| Formula | System | Theory | Remark | C_Q (e²qQ/h) of ¹¹⁵In [MHz] | Quadrupole asymmetry parameter η |
|---|---|---|---|---|---|
| amorphous InGaZnO4 | In atom (neighbours O at 2.09, 2.14, 2.17, 2.32 and 2.41 Å; H at 1.90 Å; nearest metal Zn at 3.05 Å; 1.9 Å from the defect) at interstitial H (charge -1; as H on metal; nearest metals In at 1.9 Å, Zn at 2.1 Å, Ga at 2.1 Å, Zn at 2.3 Å and In at 3.1 Å) | LAK on r2SCAN geometries | such values missed their lab check, which had only other elements; a learned potential made the glass; usually not the lowest form at this charge | 300 | 0.28 |